Calculated properties

rev-vdW-DF2 gives SnReS4 in P2/m (at 6 GPa) a volume of 18 Å^3/atom.